DFT results

the reaction RuO4* → RuO3* + O* on Ru(10-15) precovered with 8.9 O per nm², 1.35 nm² cell / rev-vdW-DF2 (remark: the barrier may be too high, as the path starts above the reactants' lowest state; the layer rearranges into a higher form than its reference, and a lower one may exist; the search may have missed a lower arrangement of the layer; the saddle is mainly another motion than the bond's breaking) / Ru–O distance in the transition state, breaking bond 2.15 angstrom / magnitude of the imaginary vibrational wavenumber at the saddle point, slab kept rigid 112 cm^-1 / net Bader charge of the adsorbate at the transition state -1.69 e / ZPVE correction to the forward barrier height -0.02 eV